DFT results

formula	symmetry	case	functional	result
TaW₂Mo₈(110) surface	C2/m, no. 12	4.1 Å thick layer	r2SCAN+SOC	DOS near EF (about ±0.2 eV) 0.842 states/eV per atom
Y₂CuAs₂	-	(11-20) film, thickness t ≈ 8 Å (ordered-cell indices), Li substitution at the outermost Cu sites	DFT (LDA)	DOS near EF (about ±0.2 eV) 0.488 states/eV per atom
TiWN₂	P3m1, no. 156	-	DFT-r2SCAN	DOS near EF (about ±0.2 eV) 0.608 states/eV per atom
Y₈InSe₄(101) surface	I4/m, no. 87	11.3 Å thick layer	HISS	DOS near EF (about ±0.2 eV) 0.519 states/eV per atom
RuCo2Ni2Al5	P4mm	(110) surface, 8.2 Å film	HSE12s	DOS near EF (about ±0.2 eV) 0.220 states/eV per atom; spin polarization around the Fermi energy 3.16 %; highest spin moment of any atom 1.873 μ_B
ordered Hf₀.₅Zr₀.₅Ga	I4̄m2, no. 119	-	DFT-PBEsol	DOS near EF (about ±0.2 eV) 0.519 states/eV per atom; G_Hill 82.25 GPa; Young's modulus (Voigt–Reuss–Hill average) 203.6 GPa; c11 208.9 GPa; c12 97.58 GPa; c13 66.85 GPa
Ca₅Mg₄Y(101) surface	P4/mmm, no. 123	3.8 Å thick layer	DFT-r2SCAN	DOS near EF (about ±0.2 eV) 1.024 states/eV per atom
Ti₈C₂N₃(110) surface	C2/m, no. 12	5.1 Å thick layer	DFT-r2SCAN	DOS near EF (about ±0.2 eV) 1.041 states/eV per atom